As1 Ba2 Ge1 Pd6 (R$\bar{3}$m), (11$\bar{2}$0) facet, 13.3 Å thin film / PBEsol / density of states within about 0.2 eV of the Fermi level: 0.300 states/eV per atom
lanthanum ruthenium gallium carbide (La$_{2}$Ru$_{2}$Ga$_{2}$C), slab model of the (100) surface, around 13 Å in thickness, indices relative to the ordered structure's axes, outermost Ga exchanged for Si / PBEsol / mean distance to the nearest neighbour: 2.276 Å / height between the outermost atoms: 11.39 Å / distance from a replaced site to the nearest atom of the rest of the film: 2.357 Å
intermetallic SrScPt$_{2}$Zn (I$\bar{4}$m2), neutral interstitial Pt ($\mathrm{Pt_{i}}$), periodic cell with 25 atoms / HSE06 / density of states within about 0.4 eV of the Fermi level: 0.412 states/eV per atom
As1 P1 Sr2 Zn1, slab model of the (100) surface, ~14 Å thick, indexed on the ordered crystal's axes / HSE12+SOC / calculated band gap: 1.35 eV
titanium molybdenum vanadium sulfide (TiMo$_{2}$VS$_{8}$) (P3m1), Ta dopant on a Mo site ($\mathrm{Ta_{Mo}}$) (site 1 of 2), substitution level 1/6 / r2SCAN+D3(BJ) / density of states within about 0.4 eV of the Fermi level: 0.264 states/eV per atom / spin polarisation near the Fermi level: -7.58 % / net spin moment of the cell: 2.906 μB / largest spin moment on one atom: 0.994 μB
calcium palladium indium germanide (Ca$_{3}$Pd$_{2}$In$_{3}$Ge) (P31m), neutral interstitial Ca ($\mathrm{Ca_{i}}$), periodic cell with 27 atoms / r2SCAN / largest shift of a host atom: 1.710 Å
ordered Zr$_{2.5}$Ti$_{0.5}$Pt$_{2}$Ni (Pm) / PBEsol / density: 11.14 g/cm³ / mean distance to the nearest neighbour: 2.672 Å / lattice constant a: 5.296 Å / lattice constant b: 4.223 Å / lattice constant c: 9.420 Å / β of the conventional cell: 97.41 °
MoCuAl4 (P4/mmm) / EAM (force field) (remark: doubtful: it relaxed to a cell whose proportions differ from the given one's by over 8%; without LO-TO splitting) / highest zone-center phonon: 273 cm-1
intermetallic Pt$_{6}$Ni$_{2}$Al (C2/m) / PBEsol / longitudinal speed of sound in a polycrystal: 4.604 km/s / transverse speed of sound in a polycrystal: 2.250 km/s / elastic Debye temperature: 313.4 K
intermetallic MgRuGa, slab model of the (100) surface, ~10 Å thick, indexed on the ordered crystal's axes / HISS / calculated band gap: 0.00 eV
Sc3As2Te (C2/m) / r2SCAN / volume: 22.1 Å³/atom
ordered Hf$_{0.25}$Zr$_{0.25}$Ti$_{0.5}$Se$_{2}$, S dopant on a Se site (SSe) (next to 2 Ti and 1 Zr) in a sheet, substitution level 1/32 / HSE06 / calculated widest gap near the Fermi level: 0.663 eV / calculated gap between filled and empty levels: 0.663 eV
magnesium nickel oxide (Mg$_{3}$Ni$_{2}$O$_{6}$) (I4/mmm) / BEEF-vdW / calculated band gap: 0.00 eV
intermetallic Ca$_{6}$AgGa$_{5}$ (Cmmm) / PBEsol / volume: 23.7 Å³/atom
ZrMoSi (Pnma) / HSE06 / density of states within about 0.4 eV of the Fermi level: 0.350 states/eV per atom
Mo1 S1 Se1 (Pmmn), free-standing 2D crystal, 4-layer slab / r2SCAN+D3(BJ)-ATM / cleavage energy: 0.33 J/m2